According to ωB97M-V//ωB97X-D3(BJ), the gas-phase dissociative electron attachment e⁻ + Hf(MeCp)Me → Hf(MeCp)⁻ + CH3 (remark: not checked against measurements; spin-contaminated; a ground state's spin is unsure) has a minimum energy thermochemically required for the reaction at 0 K of 2.93 eV.
At the ωB97M-V//ωB97X-D3(BJ) level, the gas-phase dissociative ionization e⁻ + c-C4H7F → C4H6F⁺ (SMILES F[C]1CCC1) + H + 2 e⁻ (parent molecule: fluorocyclobutane) shows a minimum energy thermochemically required for the reaction at 0 K of 11.19 eV.
According to r2SCAN-D4//ωB97X-D3(BJ), the gas-phase dissociative ionization e⁻ + MoO2Cl(OMe) → MoO2(OMe)⁺ + Cl + 2 e⁻ (remark: not checked against measurements) has a minimum energy thermochemically required for the reaction at 0 K of 12.93 eV.
According to CCSD(T)//ωB97X-D3(BJ), the gas-phase electron-impact dissociative ionization e + GeHI → GeI⁺ + H + 2e (remark: not checked against measurements) has a minimum energy thermochemically required for the reaction at 0 K of 9.93 eV.